First-principles data

Q: What does HSE06+D3(BJ) give for a neutral Hf-on-vanadium antisite defect (Hf_{V}) in HfVS4 [P-3m1] (cell size N_atoms = 36) (remark: doubtful: the cells may differ in a second way, such as a distortion that only some of them made, so their differences needn't come from the stated change)?
A: The density of states N(E) averaged over approximately EF ± 0.4 eV is 0.043 states/eV per atom, the net magnetic moment of the simulation cell (spin only) is 5 μB and the maximum site-projected spin moment is 1.188 μB.

Q: What does r2SCAN give for V3Ru4Ni (100) [I4/mmm] (6.3 Å thick layer)?
A: The surface formation energy is 2.77 J/m².

Task: estimate the HSE06 result for a neutral In vacancy (site 1 of 3) in In5P4As [C2/m] (30-atom cell).
Answer: density of states N(E) averaged over approximately EF ± 0.4 eV 0.457 states/eV per atom

Q: What does HSE06 give for Rh replacing Pd (Rh_{Pd}) in L12 FePd3 [Pm-3m] (sublattice concentration 1/24) (remark: doubtful)?
A: The net magnetic moment of the simulation cell (spin only) is 38.05 μB.

Q: What does HISS give for a neutral O vacancy in CsC2O2 [C2/m] (40-atom cell)?
A: The calculated widest DOS gap near the Fermi level EF is 4.318 eV and the calculated energy separation between the highest filled and lowest empty states is 4.318 eV.

Task: estimate the PBEsol result for Cd replacing In (Cd_{In}) in NiCu2In [P4/mmm] (sublattice concentration 1/8).
Answer: substitutional energy 0.29 eV

Q: What does r2SCAN give for TiNb2Ru3 (10-10) [P-3m1] (11.4 Å thick layer)?
A: The mean NN distance is 2.580 Å, the geometric slab thickness excluding atomic radii is 10.05 Å and the shortest nearest-neighbor distance is 2.434 Å.

Q: What does HISS give for a neutral H vacancy in a sheet of VSe2H (48-atom cell)?
A: The EA is 4.64 eV.

Q: What does r2SCAN give for a neutral Ca vacancy in Ca2RhPd [Fm-3m] (32-atom cell)?
A: The average outward displacement of the defect's nearest neighbors is 0.011 Å and the largest displacement of a host atom is 0.137 Å.

Task: estimate the r2SCAN result for RhPdBi4 (101) [P4/mmm] (3.9 Å thick layer).
Answer: surface formation energy 0.46 J/m²

Task: estimate the r²SCAN+SOC result for Mg replacing Zn (Mg_{Zn}) in BaLaZn2Si2 [P-3m1] (sublattice concentration 1/8).
Answer: substitutional energy 0.72 eV

Q: What does vdW-DF-cx give for CoSeS (001) [P2_13] (5.6 Å thick layer)?
A: The ionisation energy is 4.75 eV.

Q: What does HSE12 give for a (010) film of Ba2Ag2Sn (about 13 Å thick (on the ordered crystal's own axes)) (remark: doubtful)?
A: The vacuum work function is 2.85 eV.

Q: What does optB88-vdW give for Zn replacing Ge (Zn_{Ge}) (next to 2 Ge and 8 Hf) in Hf4MoGe3 [C2/c] (sublattice concentration 1/12) (remark: doubtful: it includes the strain energy of another functional's geometry)?
A: The substitutional energy is 0.55 eV.

Task: estimate the r2SCAN result for HfZr2Cu (110) [P4/mmm] (6.7 Å thick layer).
Answer: surface formation energy 1.79 J/m²

Task: estimate the PET-MAD-S 1.6 (machine-learned potential) result for BaMg3La2 [P4/mmm].
Answer: volume per atom 34.6 Å3/atom